DFT results

- bare Ru(0001) versus amorphous HfO2 with 6.7 OH per nm², initial uptake of tetrakis(dimethylamido)titanium with no inhibitor, precursor at 10 Pa: transition-state theory on r2SCAN+rVV10 (no better than guessing on published processes) (remark: this method missed its lab check on sticking probabilities; first steps on ideal surfaces, not a film's selectivity; one patch of a glass that a learned potential made; this approach missed its lab check on selectivity; uptake on Ru(0001) may be too high) log10 of the ratio of the uptake rate on Ru(0001) to that on HfO2 at 150 °C 0.0, log10 of the ratio of the uptake rate on Ru(0001) to that on HfO2 at 250 °C 0.0, log10 of the ratio of the uptake rate on Ru(0001) to that on HfO2 at 350 °C 0.0